* BaB₄ (space group I4/mmm, tetragonal): r²SCAN+rVV10 mean surface energy of the equilibrium shape 0.86 J/m², share of the equilibrium shape on its main form of face 64 %, flatness of the equilibrium shape 4.06, elongation of the equilibrium shape 1, sphericity of the equilibrium shape 0.68, formation energy of a 5 nm particle -0.287 eV per atom
* CdSnSe2 (space group Pnma): r2SCAN meta-GGA electronic permittivity by r2SCAN 8.81